Computed values

At the PBEsol level, Se substituting for F in H4PF (P63mc) (1 in 6) shows a mean separation between the doped site and its nearest neighbour (NN) of 1.518 Å and a lattice volume change on a per-atom basis of 7.721 %.